DFT results

Task: estimate the transition-state theory on r2SCAN+rVV10 result for the reaction Si-N + HF → Si-F + H-N of one molecule with one Si-N bond in amorphous hydrogenated silicon carbonitride (a-SiCN:H) containing 39 at.% hydrogen (Si36N22C28H54 model) (single site picked for low TS energy, d(Si–N) = 1.76 Å, attacked Si coordination 1 H + 1 N + 2 C, leaving N coordination 3 Si, ∠Si–N–Si = 106° and 117° from that bond) (remark: not checked against measurements; the glass is a bond-switching model; the highest of 2 saddles; rough, as the saddle's unstable mode wasn't resolved; no tunnelling or back reaction).
Answer: common logarithm of the preexponential factor A in s⁻¹ (T = 25 °C, zero-point contribution included) 12.3, log10 of the first-order rate constant in s⁻¹ at 400 °C for a molecule adjacent to the bond 10.2, log10 of the reaction rate per bond in s⁻¹ at 400 °C, in equilibrium with the gas at 1 bar 6.8, common logarithm of the preexponential factor A in s⁻¹ (T = 400 °C, zero-point contribution included) 12.5, log10 of the first-order rate constant in s⁻¹ at 900 °C for a molecule adjacent to the bond 11.2 and log10 of the reaction rate per bond in s⁻¹ at 900 °C, in equilibrium with the gas at 1 bar 6.4